DFT results

When PtPdMg4H8 in Cmmm is calculated with SevenNet-0 (machine-learned potential), the highest Γ-point phonon frequency of the simulation cell is 2257 1/cm and the enthalpy of mixing ΔH_mix from the I4/mmm end members Mg2PdH4 and Mg2PtH4 is 1.665 meV/atom.
When In2GaScN4 in Pm is calculated with DFT-PBEsol, the highest Γ-point phonon frequency of the simulation cell is 625.6 1/cm.
When VNbY2Se8 in I-4 is calculated with PET-OMAD-S (machine-learned potential), the highest Γ-point phonon frequency of the simulation cell is 333.9 1/cm.
We ran DFT-r2SCAN on Zr2Fe8SiGe3 in Amm2 (remark: doubtful) and found that its highest Γ-point phonon frequency of the simulation cell is 420.6 1/cm and its enthalpy of mixing ΔH_mix from the P42/mnm end members ZrFe4Si2 and ZrFe4Ge2 is 0.534 meV/atom.